Computed values

YCrO4 in I41/amd by PBEsol → density of states within about 0.4 eV of the Fermi level 0.419 states/eV per atom, spin polarisation near the Fermi level 92.87 %, largest spin moment on one atom 0.894 μB
TaFe2Ni2Zn in P-4m2, tetragonal, 2:2 superlattice by PBEsol → density of states within about 0.4 eV of the Fermi level 0.993 states/eV per atom, spin polarisation near the Fermi level -17.60 %, largest spin moment on one atom 1.020 μB, magnetocrystalline anisotropy (positive for an easy axis) 0.028 meV/atom, magnetocrystalline anisotropy per volume (positive for an easy axis) 0.376 MJ/m³, orbital moment of the most magnetic element 0.050 μB
VWC2 in Imm2 by SCAN → density of states within about 0.4 eV of the Fermi level 0.642 states/eV per atom
TiTaRuNi3 in R3m, rhombohedral by HSEsol → density of states within about 0.4 eV of the Fermi level 0.629 states/eV per atom
Ta5VPdAu in Pmm2, orthorhombic, 1:1 superlattice by r2SCAN → density of states within about 0.4 eV of the Fermi level 0.886 states/eV per atom, spin polarisation near the Fermi level 17.36 %, largest spin moment on one atom 1.377 μB
Ni3Sn in Pmmn by PBEsol → density of states within about 0.4 eV of the Fermi level 0.867 states/eV per atom
Ba2Sr2Pt2AuZn in P-6m2, 2 + 2 superlattice by BLYP → density of states within about 0.4 eV of the Fermi level 0.571 states/eV per atom
Mg2TiVIr2Zn2 in P-4m2, tetragonal, 1:1 superlattice by LDA → density of states within about 0.4 eV of the Fermi level 0.598 states/eV per atom, shear modulus (Hill average) 52.09 GPa, Young's modulus (Hill average) 141.6 GPa, Poisson's ratio (Hill average) 0.359, longitudinal speed of sound in a polycrystal 4.924 km/s, transverse speed of sound in a polycrystal 2.308 km/s
WPtAl in P4/nmm, tetragonal by r2SCAN → density of states within about 0.4 eV of the Fermi level 0.421 states/eV per atom
MoMnCoGa in F-43m by vdW-DF-cx → density of states within about 0.4 eV of the Fermi level 0.903 states/eV per atom, spin polarisation near the Fermi level 30.86 %, largest spin moment on one atom 0.677 μB
ordered Al0.5In0.5B2 in Pmmm, orthorhombic, 1:1 superlattice by LDA → density of states within about 0.4 eV of the Fermi level 0.156 states/eV per atom
WV2Re2Al in Imm2, orthorhombic, 1:1 superlattice by PBEsol → density of states within about 0.4 eV of the Fermi level 0.645 states/eV per atom
Mg2CrMoN4 in P-6m2, 1 + 1 superlattice by HSE06 → density of states within about 0.4 eV of the Fermi level 0.036 states/eV per atom
TiNi2Ge2 in I4/mmm, tetragonal by r2SCAN-L → density of states within about 0.4 eV of the Fermi level 0.779 states/eV per atom
ordered ScAs0.5Sb0.5 in R-3m, rhombohedral by r2SCAN+rVV10 → density of states within about 0.4 eV of the Fermi level 0.171 states/eV per atom
ZrV2C in Cmcm, orthorhombic by TM → density of states within about 0.4 eV of the Fermi level 0.806 states/eV per atom
VPt4 in I4/m, tetragonal by optB86b-vdW → density of states within about 0.4 eV of the Fermi level 1.158 states/eV per atom
Nb2V2PdIn in Cmm2, 2 + 2 superlattice by vdW-DF-cx → density of states within about 0.4 eV of the Fermi level 0.849 states/eV per atom
CoIn2 in P4/mmm, tetragonal by r2SCAN → density of states within about 0.4 eV of the Fermi level 0.630 states/eV per atom
V6PdPt in P-4m2, tetragonal, 2:2 superlattice by HSE12 → density of states within about 0.4 eV of the Fermi level 0.694 states/eV per atom
LaSc3As2P2 in Cmmm, 1 + 1 superlattice by r2SCAN → density of states within about 0.4 eV of the Fermi level 0.114 states/eV per atom
CrRh5 in P4/mmm by r2SCAN → density of states within about 0.4 eV of the Fermi level 1.161 states/eV per atom
ordered CrCoSi0.5Ge0.5 in P-3m1, trigonal, 4:4 superlattice by PBEsol → density of states within about 0.4 eV of the Fermi level 1.086 states/eV per atom, spin polarisation near the Fermi level 24.70 %, largest spin moment on one atom 1.695 μB
Hf2CuPd in Pmm2, orthorhombic, 3:3 superlattice by MVS → density of states within about 0.4 eV of the Fermi level 0.492 states/eV per atom